rhombohedral NaTiNCl (space group R3m) was studied in PET-OMat-S (machine-learned potential) (remark: without LO-TO splitting), where its highest phonon wavenumber at q = 0 (without LO–TO splitting) equals 430 cm⁻¹.

Al2AsSb (space group R3m) (+1.2% shear strain between [0001] and [1-100]) was studied in PBEsol+D3(BJ) (remark: without LO-TO splitting), where its highest phonon wavenumber at q = 0 (without LO–TO splitting) equals 372 cm⁻¹.

trigonal Ge2Y2Te5 (space group P-3m1) (biaxially strained by +1.5% in the (0001) plane, cell otherwise fixed) was studied in rVV10 (remark: without LO-TO splitting), where its highest phonon wavenumber at q = 0 (without LO–TO splitting) equals 175 cm⁻¹.

W4BS (space group I-4m2) was studied in PET-MAD-S 1.6 (machine-learned potential) (remark: without LO-TO splitting), where its highest phonon wavenumber at q = 0 (without LO–TO splitting) equals 624 cm⁻¹.